Calculated properties

We ran DD-PBE0 on interstitial O in amorphous Ga-Zn oxide (Ga:Zn = 2:1) (at a site where it rests at charge 0 as a peroxide ion, with O bonded to Ga at 1.95 Å, Zn at 2.03 Å, Ga at 2.03 Å, and O bonded to Ga at 1.99 Å, Zn at 2.22 Å) (remark: a learned potential made the glass; not checked against measurements, and a related check on crystals missed; a single hole may be bound too weakly; one site in one model; a lower form of another sort isn't counted) and found that its transition level ε(0/-) measured down from the CBM is 1.71 eV and its transition level ε(0/-) measured from the VBM is 2.79 eV. We ran DD-RSH-CAM on a Sn atom occupying a S lattice site in 2H-MoS$_{2}$ (P6$_{3}$/mmc, #194) and found that its transition level ε(0/-) measured down from the CBM is 0.74 eV and its transition level ε(-/2-) measured down from the CBM is 0.37 eV.